Computed values

Co1 Ni3 Sn2 Y4 (space group Cm), -1% (010) biaxial strain
functional: DFT-r2SCAN
lattice parameter a: 7.635 Å
lattice parameter b: 7.637 Å
cell parameter along the c axis: 7.109 Å
density ρ: 6.886 g cm⁻³
nearest-neighbor distance averaged over all atoms: 2.611 Å
smallest first-neighbour distance of tin: 2.718 Å

Ag1 Ru1 (space group R-3m)
functional: DFT-PBEsol
calculated E_gap: 0.00 eV